The etch step (*Ge)2GeI2 + I(g) → (*Ge)GeI3 + *Ge• (I• breaking the Ge-Ge back bond; once the site has reacted with 1 HI) on Ge(111) with one H bonded to every outermost Ge atom (1.25 nm² surface cell) was studied in rev-vdW-DF2//r2SCAN+rVV10 (remark: r2SCAN+rVV10 missed its lab check on barriers; its electronic state is in doubt; semilocal DFT tends to lower or remove radicals' barriers; without the halogen atom's spin-orbit coupling), where its transition-state energy relative to the separated reactants equals -0.56 eV. the gas-phase ligand exchange Mo(N(CH3)2)4 + Si2H6 → MoH(N(CH3)2)3 + CH3N(CH3)SiH2SiH3 was studied in transition-state theory with Eckart tunneling on PW6B95-D3(BJ)//ωB97X-D3(BJ) (remark: not checked against measurements; needs a change of spin, so may be far slower), where its decadic logarithm of the infinite-pressure rate coefficient in cm³ s⁻¹ molecule⁻¹ for the singlet route at 100 °C equals -18.6, its decadic logarithm of the infinite-pressure rate coefficient in cm³ s⁻¹ molecule⁻¹ for the singlet route at 200 °C equals -17.9, its decadic logarithm of the infinite-pressure rate coefficient in cm³ s⁻¹ molecule⁻¹ for the singlet route at 300 °C equals -17.4 and its decadic logarithm of the infinite-pressure rate coefficient in cm³ s⁻¹ molecule⁻¹ for the singlet route at 400 °C equals -17.1.